Simulation summary

* InGaZnO4 (amorphous), Zn atom (bonded to 4 O at 1.85 to 2.40 Å), quenched sample no. 2, free of defects: r2SCAN with semicore states (remark: such values missed their lab check; a learned potential made the glass) ⁶⁷Zn NQCC (C_Q) 44.7 MHz